Computed values

Calculations on SrGa2Sn2 [I4/mmm] with r²SCAN yield an electronic density of states N(EF) with SO coupling of 0.32 per eV per atom.

With r2SCAN+rVV10, we obtain for Cs2CoPt2Se4 [Fmmm] a mh* (∥ b) of 6.3 m₀ and a hole effective mass along the a axis of 12 m₀.

Calculations on Rb2Cd2TeO6 [C2/m] with HSE yield a calculated energy gap of 3.31 eV.

Calculations on Y4Sb2PSe [P2/m] with r2SCAN+rVV10 yield a Bader volume averaged over Y sites of 16.1 Å3, a Bader volume averaged over Sb sites of 39.8 Å3, a Bader volume averaged over P sites of 33.0 Å3 and a Bader volume averaged over Se sites of 32.8 Å3.